With r2SCAN+rVV10 shifted to the HSE06 gap, we obtain for C7H9Br4NTi (Aea2, orthorhombic) a threshold energy for direct absorption of 1 per micrometer of 3.32 eV, a theoretical onset–gap separation (E_onset − E_gap) of 0.03 eV, a threshold energy for direct absorption of 10 per micrometer of 3.37 eV, an absorption coefficient at 589 nm from direct transitions of 0.00 per μm and an ideal solar cell efficiency for a 0.5 μm thick absorber with direct absorption only of 2.2 %.

With r2SCAN+U+rVV10 shifted to the HSE06 gap, we obtain for Co(H2PO2)Cl·H2O (Pbca, orthorhombic) a threshold energy for direct absorption of 1 per micrometer of 4.85 eV, a theoretical onset–gap separation (E_onset − E_gap) of 0.03 eV, a threshold energy for direct absorption of 10 per micrometer of 6.90 eV, an absorption coefficient at 589 nm from direct transitions of 0.00 per μm and an ideal solar cell efficiency for a 0.5 μm thick absorber with direct absorption only of 0.0 %.